N2H4 on clean Ru(0001), molecular adsorption, coverage 0.99 nm⁻² / RPBE / shortest bond from adsorbate N to surface Ru 2.25 Å